DFT results

## Cs2NaScH6 (space group Fm-3m)
PBEsol results
static dielectric constant κ: 9.7

## monoclinic Al$_{2}$GaInN$_{3}$Sb (space group Pm, #6)
LDA results
N(E) within ~0.2 eV of E$_{F}$: 0.191 states/eV per atom

## tetragonal AuNi$_{2}$Pb (space group P4/mmm, #123)
SevenNet-0 (machine-learned potential) results
remark: without LO-TO splitting
maximum zone-center phonon frequency (no LO-TO splitting): 164 cm^-1

## trigonal AlBInSb$_{3}$ (space group P3m1, #156)
MACE-MPA-0 (machine-learned potential) results
E$_{f}$: 0.23 eV atom⁻¹